{"formula": "α-cristobalite SiO2(101) with 4.9 single silanols per nm²", "case": "band of the torsion of OH bonded to Si (the 3rd highest in wavenumber of 3 such; one mode per cell) at the reacting site after the step Si-O-H* + HfCl4 → Si-O-HfCl3* + HCl (earlier: SiCl4 binds at O-H and loses Cl as HCl, then H2O replaces the grafted group's Cl with OH, releasing HCl (three times)), 1.6 nm² cell", "xc": "rev-vdW-DF2", "remark": "such values missed their lab check in r2SCAN+rVV10; the product may have lower forms; less sure, as it couples to atoms that were held", "band position (harmonic approximation) [cm^-1]": 480}